DFT results

HSE06 hybrid DFT predicts that CuZn2AlP8 [P21/c] has a calculated minimum direct band gap of 1.11 eV. r2SCAN meta-GGA gives Al5 Mg1 Nb2 Zr2 [R3̄m] a calculated VBM–CBM gap of 0.00 eV. DD-r²SCANH predicts that Co1 S1 Sc1 [F4̄3m] has a calculated VBM–CBM gap of 1.40 eV. r2SCAN meta-GGA gives Hg3 Pt5 [P4/mmm] (remark: the magnetic order is undecided) a net magnetic moment μ of 0.03 μ_B/atom. r2SCAN meta-GGA gives the (103) surface of Sr2CaONF [Imm2] a surface energy of 0.59 J/m2. r²SCANh gives Hf2 Pb2 S7 Sr1 [Cmc2₁] a net magnetic moment μ of 0.00 μ_B/atom. r²SCANh gives In1 Mg11 S8 Se4 [P1] a calculated VBM–CBM gap of 1.44 eV. the free ion's multiplets gives As1 Eu1 Mn2 N1 [Cmcm] an effective paramagnetic moment μ_eff of the isolated f-electron ion at 300 K of 7.9 μ_B. r²SCAN+rVV10 predicts that Cd1 Li2 Si1 Te4(4 0 1̄) [C2/m] (remark: perhaps lowered by a distortion) has a surface energy of 0.27 J/m2. the study of a defect (r²SCAN, against HSE06's band edges, with one trapped carrier's self-interaction removed) predicts that an As dopant on a Se site (As_Se) in ordered BeSe₀.₇₅S₀.₂₅ [P6₃mc] has a defect formation enthalpy at mid-gap E_F under the growth conditions most favourable to the defect of 0.37 eV. r2SCAN meta-GGA predicts that AgAu5 [R32] has a net magnetic moment μ of 0.00 μ_B/atom. r2SCAN meta-GGA predicts that ScGeO3 [P-31m] has a compression modulus of 121 GPa.